First-principles data

orthorhombic NiGe (space group Pnma) (+1.6% uniaxial strain along [100], other dimensions held) was studied in GGA-PBE, where its near-Fermi-level density of states (DOS, window half-width ≈ 0.2 eV) equals 0.329 states/eV per atom, its strain-induced change in total energy equals 2.331 meV atom⁻¹ and its uniaxial stress (tension positive) equals 3.320 GPa.
Within LDA, La2Mg3Cd5 (space group Amm2) is found to have a near-Fermi-level density of states (DOS, window half-width ≈ 0.2 eV) of 0.709 states/eV per atom.
Within LDA, ZnSn3 (space group P63/mmc) is found to have a near-Fermi-level density of states (DOS, window half-width ≈ 0.2 eV) of 0.459 states/eV per atom.
CdSiSe2 (space group P-6m2) (-2% uniaxial strain along [0001]) was studied in GGA-PBEsol, where its near-Fermi-level density of states (DOS, window half-width ≈ 0.2 eV) equals 0.252 states/eV per atom.